Simulation summary

hafnia [Pca21], N substitutional on O, charge +2, spin 1/2, on the O site with 3 Hf at a mean 2.10 Å, about C1 symmetry, nucleus: Hf with 7 O at 2.03 to 2.42 Å, 3.22 Å from the atom with the most spin by PBEsol on HSE06 geometries (remark: the electron may be partly the host's own) -> spin-up minus spin-down electron count in the atom's Voronoi cell 0.010 electrons
diamond cubic silicon, C at a substitutional site next to the Co interstitial, charge 0, spin 1/2, about C2v symmetry, nucleus: Si with 4 Si at 2.35 to 2.40 Å and 1 Co at 2.50 Å, 2.5 Å from the atom with the most spin by HSE06 -> spin-up minus spin-down electron count in the atom's Voronoi cell -0.026 electrons, p-projected spin magnetization within the atom's PAW sphere -0.006 electrons, d-orbital spin population in the atom's PAW sphere -0.001 electrons
4H-silicon carbide [P63mc], F substitutional on C next to a Si vacancy, 4H polytype, charge +2, spin 3/2, on the hexagonal site of Si and the quasi-cubic site of C, about Cs symmetry, nucleus: F with 2 Si at 1.89 to 1.90 Å, part of the defect, 3.29 Å from the atom with the most spin by HSE06 (remark: a state with opposed spins is lower; not HSE06's ground state) -> spin-up minus spin-down electron count in the atom's Voronoi cell 0.022 electrons, p-projected spin magnetization within the atom's PAW sphere 0.006 electrons
quartz (silica) [P3221], Zr substitutional on Si next to an O vacancy, charge +1, spin 1/2, about C1 symmetry, nucleus: Si with 3 O at 1.58 to 1.59 Å, with the most spin by DD-PBE0 on HSE06 geometries (remark: this charge is never the stable one) -> spin-up minus spin-down electron count in the atom's Voronoi cell 0.461 electrons
beta-silicon nitride [P63/m], N vacancy next to a Si vacancy, charge 0, spin 1/2, on the N site with 3 Si at a mean 1.73 Å, about Cs symmetry, nucleus: Si with 4 N at 1.70 to 1.77 Å, 3.41 Å from the atom with the most spin, mean of 2 alike by r²SCAN on HSE06 geometries -> spin-up minus spin-down electron count in the atom's Voronoi cell 0.000 electrons